formula & symmetry & method & remark & Ba2InTaO6–Sr2InTaO6 mixing energy (P4/mmm endmembers as reference) [meV/atom] \\
\hline
Ba3SrIn2Ta2O12 & I4mm & DFT-PBE & doubtful: the cell and its end members may not have kept one structure & -0.081 \\